r²SCAN ΔSCF on r²SCAN+rVV10 geometries run on clean α-Al2O3(0001), surface Al atom (bonded to 3 O, and to N of the adsorbate; 0.3 Å above the adsorbate-free surface's top heavy atom; one of 3 alike) beside intact adsorbed Zr(NEtMe)4, coverage 0.73 × 10¹⁴ cm⁻² (remark: its lab check passed, but had no case like this) finished: core-level Al 2p3/2 binding-energy shift (relative to the substrate's own line) = -0.70 eV, initial-state part of the Al 2p3/2 shift (relative to the substrate's own line) = -0.80 eV, final-state (screening) part of the Al 2p3/2 shift (relative to the substrate's own line) = 0.10 eV